First-principles data

1. C₂H₂Cl₄ in P2₁/c: LDA (remark: doubtful) hole mass (harmonic mean over directions) 3.023 m_e